Calculated properties

formula & symmetry & case & method & remark & result \\
\hline
Zr$_{3}$GeN & Cmcm & point defect Mo$_{Zr}$ (14-fold site), 1 in 18 & mBEEF & doubtful: it includes the strain energy of another functional's geometry & substitution energy 1.77 eV \\
ordered SnS$_{1.25}$Se$_{0.25}$Te$_{0.5}$ & Pm & point defect P$_{S}$ (site 3 of 5), 1 in 10 & N12 & - & density of states within about 0.4 eV of the Fermi level 0.231 states/eV per atom \\
BaSnZnSb$_{2}$ & Cmc2$_{1}$ & - & GGA-PBEsol & - & density of states within about 0.4 eV of the Fermi level 0.193 states/eV per atom \\
Ba$_{2}$MgCu$_{3}$Sb$_{4}$ & C222 & point defect Au$_{Cu}$ (4-fold site), 1 in 9 & GGA-PBEsol & - & substitution energy -0.59 eV \\